| Formula | Case | Method | Remark | Change in vacuum level on surface modification, aligned to the potential in the slab interior [eV] |
|---|---|---|---|---|
| Ge(110) with 1 ML on-top H (one per top Ge) and 1.5 O/nm² adsorbed | 1.36 nm² surface cell | RPBE//r²SCAN+rVV10 | r2SCAN+rVV10 missed its lab check on level shifts | 0.25 |
| H/β-Si₃N₄(0001) (reconstructed, no other adsorbates, H coverage 4.0 nm⁻²) | 1.50 nm² surface cell | rev-vdW-DF2//r²SCAN+rVV10 | - | -0.98 |